DFT results

Compound & Space group & Case & Method & Remark & log₁₀ of the oxygen self-diffusion coefficient (or its upper limit) from molecular dynamics with a DFT-corrected interatomic potential at 1200 K with 2% of O sites vacant [cm²/s] & Logarithm of the oxygen ion conductivity (or its upper limit) at 1200 K with 2% vacancies on the oxygen sublattice [log₁₀ of S/cm] \\
\hline
Ac2MgO4 & Cmce, #64 & element: O, temperature: 1200, vacancies: 2 & PET-MAD corrected by r2SCAN, by classical dynamics & an upper limit & -7.50 & -2.08 \\